DFT results

PBEsol ΔSCF on r²SCAN+rVV10 geometries run on bare NiSi(010), in the setting Pnma, whose b is the shortest axis, surface Ni atom (bonded to 6 Si, and to Co of the adsorbate; 1.4 Å below the adsorbate-free surface's top heavy atom) beside intact adsorbed CoCp(CO)2, coverage 0.89 per nm² (remark: its lab check passed, but had no case like this; the thin slab distorts; the surface is metastable, as it has a lower form; partly dissociated, with a bond stretched by over 18%) finished: Ni 2p3/2 BE shift from the substrate signal = -0.31 eV